We ran r2SCAN on Dy2TeO6 (P321, no. 150) and found that its average surface energy of the equilibrium crystal shape is 1.30 J/m², its flatness of the minimum-surface-energy crystal shape is 1.06, its degree of elongation of the equilibrium particle shape is 1, its Wulff crystal sphericity is 0.94 and its 5 nm particle formation energy is -2.657 eV/atom. When Mg2Hf3Pd2 (I4/mmm, no. 139) is calculated with r2SCAN, the net magnetization is 0.00 μ_B/atom. We ran r2SCAN+rVV10 on LiScZrTe4 (P3m1, no. 156) and found that its net magnetization is 0.00 μ_B/atom. When the W2Se2IBr(001) surface (P-4m2, no. 115) is calculated with HSE06, with the vacuum from r2SCAN+rVV10, the HSE06 ionization potential is 4.95 eV and the HSE06 electron affinity of the most stable surface is 3.09 eV. When W2ReSi6 (Immm, no. 71) is calculated with PBEsol, the formation energy is -0.41 eV/atom. When Hf5GaGe3 (P63/mcm, no. 193) (compare: mixture) is calculated with RPBE against the same mixture, the energy above the competing-phase mixture (RPBE) is 41 meV atom⁻¹. When the LuSi(010) surface (Pnma, no. 62) is calculated with PBE, the surface energy is 1.27 J/m². When the NiSi2 (C1) structure at a richness in silicon of 0.7 is calculated with our DFT code (PBE, five facets), the area fraction of the dominant facets is 57.9 %, the average work function Φ_avg is 4.65 eV and the WF spread is 177 meV. We ran r2SCAN+rVV10 on Tl3BiTeS2 (P212121, no. 19) and found that its formation energy is -0.37 eV/atom. We ran VASP (PBEsol with hybrid band edges) on (Be, Sb) co-doped GaAs–40% GaP (10^17.9 cm⁻³ Be, 10^20.5 cm⁻³ Sb) grown at 1000 °C and anion share 0.5 (remark: in holes, at the solubility limit) and found that its doping limit in cm⁻³ (log10) is 19.87. We ran r2SCAN+rVV10 on the MgICl(10-11) surface (P-3m1, no. 164) and found that its surface energy is 0.21 J/m². When the B2 ScRh(110) surface (Pm-3m, no. 221) is calculated with PBE, the WF is 3.95 eV. When CaBeO2 (P3121, no. 152) (compare: mixture) is calculated with LDA, the LDA equilibrium volume is 10.03 Å³ per atom and the E_f (LDA) is -3.183 eV/atom. When Gd3AlN (Pm-3m, no. 221) is calculated with r2SCAN, the formation energy is -0.95 eV/atom. When Y2ScO3Br3 (C2/m, no. 12) is calculated with DD-r2SCANH with spin-orbit coupling, the E_g^dir − E_g (DD-r2SCANH) is 0.02 eV. We ran HSE (33% exact exchange) defect energies with PBEsol corrections in mass action on InAs with 47% GaAs, doped with 10^19.3 cm⁻³ Zn, grown at 600 °C with anion share 0.9 and 10^−1 bar of hydrogen, annealed at 400 °C and found that its log₁₀ of the valence-band hole concentration in cm⁻³ is 19.30 and its compensating charge density (log10 of the value in cm⁻³) is 17.34. We ran RPBE harmonic vibrations on Ir(111) at +2% strain, 150 °C and found that its atop M–CO stretch frequency is 518 1/cm and its C-O bond stretching frequency of CO in the on-top position is 2041 1/cm. When Si: silicon with 2 Na and 1 H added, and 1 Si removed, in charge state −1, structure b91398 is calculated with our DFT code (PBEsol), the energy difference ΔE with respect to the starting configuration is 0.11 eV. We ran r2SCAN on CaZrV2O8 (I-4m2, no. 119) and found that its theoretical energy gap is 2.90 eV. We ran PBE on PdCu7 (Fm-3m, no. 225) and found that its V/N is 12.4 Å³ per atom. We ran r2SCAN+rVV10 on the Mg2GeSe4(112) surface (I-4, no. 82) and found that its semi-local DFT ionization potential (IP) is 6.48 eV and its CBM depth below vacuum (semi-local functional) is 4.27 eV. We ran r2SCAN on Ru2VSi (P4/mmm, no. 123) and found that its net magnetization is 0.00 μ_B/atom. We ran our DFT code (r2SCAN) on Be-doped (10^17.4 cm⁻³) AlSb alloyed with 45% AlAs and grown at 900 °C with an anion share of 0.25 and found that its log₁₀ of the valence-band hole concentration in cm⁻³ is 17.34, its solid solubility as log10(atoms/cm³) is 19.35 and its solute supersaturation Δμ is -0.730 eV. We ran r2SCAN on LaRhCu4 (Cmmm, no. 65) and found that its crystal density is 8.80 g/cm³, its energy above the convex hull of competing phases is -32 meV atom⁻¹, its cohesive energy per atom is 4.47 eV/atom and its N(E_F) is 0.31 per eV per atom.